Computed values

DFT (LDA) gives polar orthorhombic (Pca21) Hf0.5Zr0.5O2 with Al on 3.12% of the cation sites, Gd on 3.12% of the cation sites and compensating vacancies on 1.56% of the O sites (stress-free, one quasi-random Hf15Zr15AlGdO63 cell) a mean static k value at fixed strain of 23.1, a static dielectric tensor component ε_11 at fixed strain, with 1 along the long axis a of 19.6, a strain-clamped static dielectric constant ε_bb of 24.9 and a static dielectric constant along the polar c axis at fixed strain of 24.8.
rev-vdW-DF2 gives Al(CH3)2 adsorbed on the Al/Ni-terminated (110) surface of NiAl precovered with 3.0 Me-amd per nm² (1.64 nm² cell, Me-amd: N,N'-dimethylacetamidinate) a shortest Al-Ni distance (adsorbate Al, surface Ni) of 2.42 angstrom, a minimum Al-Al bond length between adsorbate and surface of 2.92 angstrom, a largest Al-C bond length inside the adsorbate of 2.02 angstrom and a largest C-H bond length inside the adsorbate of 1.11 angstrom.
r2SCAN+rVV10 on r2SCAN geometries gives interstitially incorporated Zn in amorphous SrTiO3 (charge q = +2, E_F − E_VBM = E_g/2, mean of the per-cell minimum-energy sites) (remark: not checked against measurements; a learned potential made the glass) a solution energy referenced to bulk Zn of -1.02 eV and an insertion energy relative to an isolated Zn atom of -2.70 eV.
r2SCAN-D4//ωB97X-D3(BJ) predicts that the product complex of the gas-phase protolysis Mo((CH3)3CN)2(N(CH3)2)2 + CH3CH(CH3)OH → Mo(CH3CH(CH3)O)((CH3)3CN)2(N(CH3)2) + HN(CH3)2 (in the singlet electronic state) (remark: not checked against measurements) has an enthalpy relative to the separated reactants at 298 K of -68.7 kJ/mol.
r2SCAN+rVV10//rev-vdW-DF2 gives Ru(CH2CHCHCH2)(PhEt) adsorbed on Ru(0001) precovered with 1.3 PhEt per nm² (1.59 nm² cell, PhEt: ethylbenzene) (remark: the same calculation in rev-vdW-DF2 missed its lab check on clean surfaces; an adsorbate's ring lies on the surface, and has nearly left its metal) a binding energy to the surface (negative if bound) of -3.06 eV.
optB88-vdW//rev-vdW-DF2 predicts that the reaction TiCp2* + H* → Ti(Cp)* + CpH* on Si/Ti-terminated Ti5Si3(0001) (remark: this method puts whole depositions too far uphill; the program warned about an electronic state) has a ΔE_r (each adsorbed species calculated separately) of 1.17 eV.
r2SCAN+rVV10 gives SiMe2(NMe2)2 adsorbed on chlorinated monoclinic HfO2(-111), with 2.3 terminal Cl and 6.9 bridging Cl per nm² (molecular adsorption, coverage 0.76 nm⁻²) an adsorbate charge state from Bader charge analysis (net charge, electron gain negative) of 0.03 e and a ΔE_vac on adsorption of -0.19 eV.
PBEsol ΔSCF on r2SCAN+rVV10 geometries gives an O atom (in CH3O; bonded to C, and to Si of the surface) of reacted MeOH (split into CH3O (on Si) and H (on C)) on unterminated 4H-SiC(11-20) surface (at a coverage of 0.93/nm²) (remark: not checked against measurements; other products may be lower) a shift in oxygen 1s binding energy from that of oxygen bonded to hydrogen and carbon in methanol vapour of -2.41 eV.
DD-PBE0 on HSE06 geometries gives the zirconium–hafnium complex (ZrSi–HfSi) in alpha-quartz O2Si (charge +1, spin 1/2, about C1 symmetry, nucleus: Si with 4 O at 1.59 to 1.63 Å, 3.53 Å from the atom with the most spin) (remark: the isotropic part lacks core polarization) a ²⁹Si isotropic hyperfine coupling constant of 1.97 MHz and an axial spin-dipolar term b of the ²⁹Si A-tensor (A∥ = a_iso + 2b) of -0.34 MHz.
PBEsol on HSE06 geometries gives the cobalt–gallium complex (Co_i–Ga_Si) in diamond cubic Si (charge 0, spin 1, about C3v symmetry, nucleus: Si with 3 Si at 2.35 to 2.36 Å, 1 Ga at 2.45 Å and 1 Co at 2.72 Å, 2.72 Å from the atom with the most spin, mean of 3 alike) a Voronoi atomic spin population ρ of 0.038 electrons.
hybrid DFT (HSE06) gives the germanium–carbon complex (GeSi–CSi) in beta-N4Si3 (M_tot = 0 μ_B at q = 0, M_tot = 1 μ_B at q = -1, metastable state at q = 0) a (0/1−) charge transition level above the VBM of 4.09 eV and a (0/1−) charge transition level below the CBM of 1.67 eV.
hybrid DFT (HSE06) predicts that a Si DB (N_3 back-bonds) with added O, Si3N4 on polar GaN, near-interface (amorphous Si3N4 on GaN(000-1) (N face), interface no. 2, 1.0 Å from the interface into the Si3N4) (remark: one site in one model; the passivant also bonds to other atoms) has a net spin moment of the cell at charge -1 of 0.00 μ_B, a d_min of the O atom (bond to Si, q = -1) of 1.653 angstrom and an IAO charge on the oxygen atom (q = -1) of -0.90 e.
DFT (r2SCAN) predicts that an In atom (bonded to 5 O; to 6 O without the defect; 2.39 Å from the defect) at an O vacancy (charge +2; the missing O was bonded to 3 In; nearest metals In at 2.3 Å, In at 2.3 Å, In at 2.4 Å, Zn at 3.1 Å and In at 3.6 Å) in amorphous In-Zn-O with In:Zn = 2:1 (remark: such values missed their lab check, which had only other elements; a learned potential made the glass) has a ¹¹⁵In quadrupole coupling C_Q (eQV_zz/h) of 259 MHz and an EFG tensor asymmetry of 0.46.
HSE06 ΔSCF on r2SCAN+rVV10 geometries gives a Cl atom (bonded to 2 Zn of the surface) of reacted Cl2 (split into Cl (on Zn) and Cl (on O and Zn)) on hydroxylated wurtzite ZnO(0001) surface with 5.6 OH per nm² in bridge sites (at a coverage of 0.92/nm²) (remark: its lab check passed, but had no case like this; the slab has an unscreened polarization field; the slab's own field lowers the top's lines by roughly 0.2 eV against the substrate's; other products may be lower) a Cl 2p3/2 BE (vs. E_vac of the adsorbate-free surface, one-point calibration to experiment) of 201.39 eV.
transition-state theory with Eckart tunneling on PW6B95-D3(BJ)//ωB97X-D3(BJ) predicts that the gas-phase protolysis NbF4I + HI → NbF3I2 + HF (remark: the same calculation in ωB97M-V missed its lab check on rates) has a log10 of the bimolecular rate constant in cm³/(molecule·s) at 100 °C (high-pressure limit) of -19.4, a log10 of the bimolecular rate constant in cm³/(molecule·s) at 200 °C (high-pressure limit) of -18.2, a log10 of the bimolecular rate constant in cm³/(molecule·s) at 300 °C (high-pressure limit) of -17.4 and a log10 of the bimolecular rate constant in cm³/(molecule·s) at 400 °C (high-pressure limit) of -16.8.
ωB97M-V/SMD//B3LYP-D4 gives the first transition state in the aqueous cleavage of the Si-Si bond of Si(OH)3-Si(GeH3)3 (a cluster model of SiGe) by HF2⁻ (3 further explicit waters, etchant at 1 mol/L, associative path; at this point: Si-F forms) a WBI of the Si–Si bond to the leaving group of 0.86, a partial charge on the central Si from IAO population analysis of 1.58 e, a leaving Si atom charge (IAO) of -0.12 e and a Wiberg index of the developing Si···F bond of 0.18.